Q: What does HSE06@PBE give for PbZnO2 (space group P4mm)?
A: The calculated band gap is 2.85 eV.